Calculations on MnO$_2$Ru$_3$Zn$_2$Zr$_6$(02$\bar{2}$1) [R$\bar{3}$m, rhombohedral] with r2SCAN yield a surface energy of 1.97 J/m2.

Calculations on half-Heusler CuMgSb(210) [F$\bar{4}$3m, cubic] with r2SCAN yield a surface energy of 0.88 J/m2.

With r2SCAN+U, we obtain for Fe$_2$GaO$_4$ [P4$_1$, tetragonal] a formation energy of -1.81 eV/atom.

Calculations on Hg$_2$Te [P$\bar{4}$m2, tetragonal] with r2SCAN+rVV10 yield a density of 9.42 g/cm³, an energy above competing phases of 94 meV/atom, a cohesive energy of 1.34 eV/atom and a states at Fermi level of 0.35 per eV per atom.

With r2SCAN, we obtain for AlMo$_3$O$_6$ [P321, trigonal] a density of 6.83 g/cm³, an energy above competing phases of 49 meV/atom, a cohesive energy of 5.95 eV/atom and a states at Fermi level of 0.05 per eV per atom.

Calculations on Cl$_{18}$Re$_3$Tl$_2$ [P1, triclinic] with r2SCAN+rVV10 yield a volume of 25.8 Å³/atom.

Calculations on Gd$_2$O$_9$W$_2$ [P2$_1$/c, monoclinic] with r2SCAN (remark: the magnetic order is undecided) yield a largest atomic moment of 6.87 μB, a magnetisation of 0.00 T and a lead of parallel spins over the best other order of -1 meV per magnetic atom.

Calculations on MnCuZnP2 [Pm] with r2SCAN+rVV10 yield a largest atomic moment of 3.83 μB, a magnetisation of 0.00 T, a size of the spin polarisation at Fermi level of 0.00 % and a lead of parallel spins over the best other order of -86 meV per magnetic atom.

With HSE06, we obtain for Li9Ca2AlNF13 [I4mm] a theoretical least direct gap of 4.05 eV.

With r2SCAN, we obtain for IrO$_6$V$_2$ [P321, trigonal] a formation energy of -2.03 eV/atom.

Calculations on 2H-silicon carbide [P6$_3$mc, hexagonal] with r2SCAN+rVV10 yield a magnetic moment of 0.00 μB/atom.

With r2SCAN+rVV10, we obtain for NiS$_2$ (nickel disulfide) [Pbca, orthorhombic] (no spin) a density of 4.22 g/cm³, a cohesive energy of 4.05 eV/atom and a states at Fermi level of 0.112 per eV per atom. Experimentally, NiS2 (vaesite, Pa-3) has a density of 4.45 g/cm³ (calculated from X-ray cell).

Calculations on AlCa$_2$W [Cmcm, orthorhombic] with r2SCAN yield a theoretical band gap of 0.00 eV.

With r2SCAN+rVV10, we obtain for SO (sulfur monoxide) [R$\bar{3}$, rhombohedral] a magnetic moment of 0.00 μB/atom.

With r2SCAN+rVV10, we obtain for Ru2IrO7 [P21/c] a largest atomic moment of 0.80 μB and a magnetisation of 0.00 T.

With r2SCAN, we obtain for Ba$_2$Se$_5$V$_2$ [P$\bar{1}$, triclinic] (remark: the magnetic order is undecided) a largest atomic moment of 2.19 μB, a magnetisation of 0.00 T, a size of the spin polarisation at Fermi level of 0.00 % and a lead of parallel spins over the best other order of -1 meV per magnetic atom.

Calculations on FeCN$_3$H$_6$Se$_2$ [P$\bar{1}$, triclinic] with r2SCAN+rVV10 yield a largest atomic moment of 3.35 μB, a magnetisation of 0.00 T and a lead of parallel spins over the best other order of -546 meV per magnetic atom.

With r2SCAN+rVV10, we obtain for CoSe$_2$Zn(110) [P$\bar{4}$m2, tetragonal] a surface energy of 0.77 J/m2.

With r2SCAN, we obtain for BeCu$_2$ [Fd$\bar{3}$m, cubic] a volume of 10.3 Å³/atom.

Calculations on Cs$_2$O$_3$Pb$_2$ [I2$_1$3, cubic] with HSE06 yield a theoretical least direct gap of 2.46 eV.

With r2SCAN, we obtain for Al$_3$HO$_5$ [C2, monoclinic] a magnetic moment of 0.00 μB/atom.

Calculations on FeN$_6$Ta$_3$ [Pna2$_1$, orthorhombic] with r2SCAN yield a density of 9.70 g/cm³, an energy above competing phases of 100 meV/atom and a cohesive energy of 6.68 eV/atom.

Calculations on InN$_5$Ti$_4$ [C2/m, monoclinic] with r2SCAN yield a volume of 11.3 Å³/atom.

With r2SCAN, we obtain for CoFeSi [P$\bar{6}$2m, hexagonal] a shear modulus of 102 GPa and a Young's modulus of 262 GPa.

With r2SCAN, we obtain for CaN$_2$V [P4/nmm, tetragonal] a volume of 12.8 Å³/atom.

With r2SCAN, we obtain for Cu$_4$GeO$_4$ [C2/m, monoclinic] a formation energy of -0.92 eV/atom.

With r2SCAN+rVV10, we obtain for K$_3$Sb$_2$Sm [Ia$\bar{3}$, cubic] a volume of 40.3 Å³/atom.

Calculations on Nb$_2$S$_4$Ti [Pnnm, orthorhombic] with PBEsol yield a bulk modulus of 116 GPa.

With HSE06, we obtain for NbO$_4$Sb [P2$_1$/c, monoclinic] a formation energy of -2.16 eV/atom.

With r2SCAN, we obtain for N$_2$SiSr(010) [Cmce, orthorhombic] a surface energy of 0.68 J/m2.

Calculations on As$_3$Cr$_2$Y [P6$_3$/mmc, hexagonal] with r2SCAN+rVV10 yield a formation energy of -0.84 eV/atom.

Calculations on CMgN$_2$W$_2$ [R$\bar{3}$m, rhombohedral] with r2SCAN yield a density of 12.11 g/cm³, a cohesive energy of 6.49 eV/atom and a states at Fermi level of 0.046 per eV per atom.